DFT results

Crystal, System, Method, Minimum Ge-Ir distance between adsorbate Ge and surface Ir [Å]
GeH4 adsorbed on bare Ir(111), "coverage 0.98 per nm², reacted: split into GeH (on Ir) and 3 × H (on Ir), 3 Ge-H bonds opened", rev-vdW-DF2, 2.40